Simulation summary

α-AlF3(01-12) with one added AlF3 unit, reaction Al* + 3 F* + TMEDA(g) → AlF3(TMEDA)(g) (TMEDA = tetramethylethylenediamine) at the added Al atom (originally bonded to 5 F), 1.92 nm² cell
functional: RPBE//r²SCAN+rVV10
remark: not checked against measurements
overall reaction energy per atom removed: 0.49 eV